Computed values

compound & space group & method & lowest optical-branch frequency at the BZ center (negative for an imaginary mode) [cm⁻¹] \\
\hline
ordered Mg₀.₂₅Cd₀.₅Zn₀.₂₅S & #156 & DFT-PBEsol & 34.88 \\
LiCuCl₂ & #156 & PET-OMAD-S (machine-learned potential) & 42.02 \\
WMoN2 & P3m1 & PET-OMAD-S (machine-learned potential) & 85.13 \\
In5P3Sb2 & Imm2 & DFT-PBEsol & 32.74 \\